DFT results

formula	space group	theory	remark	formation energy [eV/atom]
hexagonal TiMo₂TaSe₈	P-6m2, hexagonal	HSE06 hybrid DFT	doubtful: it includes the strain energy of another functional's geometry	-0.9
MnCrAl6	P4/mmm	DFT (PBEsol)	-	-0.2
tetragonal EuLi₄P₃	P4/mmm, tetragonal	SevenNet-0 (machine-learned potential)	-	-0.8
Sb3AuO6	P2/m	r2SCAN meta-GGA	doubtful: it includes the strain energy of another functional's geometry	-1.0